Compound, Case, Theory, Remark, Ionization potential [eV]
S2 Se1 Te1 Zr2, "sheet, +6% equibiaxial in-plane strain", BLYP, doubtful, 5.3
Hf1 S8 Sn3, "sheet, -1% equibiaxial in-plane strain", PBEsol, -, 6.7
Ge1 Hg1 Se2, sheet, HSE06, "doubtful: the step to a band edge, which was taken from another method's bands, may not hold here", 5.9
F2 I2 Sn1 Sr1, "sheet, same cell size and shape as CaSnF₂I₂", PBEsol, doubtful, 6.0
HgZnCl4, "sheet, on the lattice of HgZnBr4", LAK, -, 8.0
Pt1 Se4 Zr1, sheet, HSE06, -, 5.6
Bi1 La1 O1 S2, "sheet, +2% equibiaxial in-plane strain", RPBE, -, 5.3
Bi2S3, "sheet, +1% biaxial strain in its plane", PBEsol+D3(BJ), -, 5.9
Pt1 S4 Se2 Sn2, "sheet, +1.6% equibiaxial in-plane strain", HSE06@PBE, -, 6.9
Bi1 Ge2 S5 Sb1, "sheet, +2.25% equibiaxial in-plane strain", HSEsol, doubtful, 6.1
Bi2 Mn1 Te4, "sheet, -0.8% equibiaxial in-plane strain", PBEsol, -, 4.6
diarsenic trisulfide (As₂S₃), sheet, revPBE+D3, -, 5.6
Mo1 Se1 Te1, sheet, r²SCAN, doubtful, 4.9
GeSb2Te4, sheet, PBE, doubtful, 4.6
Bi2 Se1 Te2, "sheet, +1% in-plane uniaxial strain perpendicular to the shortest lattice vector", HSE06@PBE, doubtful, 6.2
Bi1 Sb1 Te3, sheet, LDA, -, 5.1
tin(II) oxide (SnO), "sheet, uniaxially strained by +1.5% along a shortest lattice vector", PBEsol, -, 5.5
Ga1 In1 S1 Se1, "sheet, +1% equibiaxial in-plane strain", LDA, doubtful, 6.1
GaS, sheet, PBE+D3(BJ), -, 6.3
Nb1 O2 Se2 Ta1, sheet, r²SCAN, -, 6.2
platinum(IV) selenide (PtSe₂), sheet, LDA, -, 5.9
Mo2Te3S, "sheet, +2.4% biaxial strain in its plane", PBEsol, doubtful, 4.8
Cu2MnBr6, sheet, PBE, -, 6.0
SnSeTe, sheet, r²SCAN, doubtful, 5.3
Bi1 Sb3 Te6, sheet, HSE06, -, 5.2
germanium(II) selenide (GeSe), "sheet, uniaxially strained by +2.25% along a shortest lattice vector", r²SCAN, -, 4.5
S1 Se5 Sn3, "sheet, +1% equibiaxial in-plane strain", HSE06@PBE, doubtful, 6.6
molybdenum(IV) sulfide (MoS₂), "sheet, uniaxially strained by -1% along a shortest lattice vector", r²SCAN, -, 6.1
S2 Sb2 Sc2 Se1 Te3, sheet, PBE, -, 5.4
cadmium dibromide (CdBr₂), sheet, LDA, -, 7.2
Bi2Sc2SeS3Te2, sheet, revPBE, -, 5.8
CdI2, "sheet, +3% biaxial strain in its plane", LDA, -, 6.6